Simulation summary

Crystal; Method; Shortest bond from adsorbate C to surface Ru [Å]; Shortest bond from adsorbate H to surface Ru [Å]; Longest C-C bond length within the adsorbate [Å]; Longest C-H bond length within the adsorbate [Å]
CH3C(C)CH2 adsorbed on the Ru (10-15) facet; rev-vdW-DF2; 2.04; 1.89; 1.51; 1.19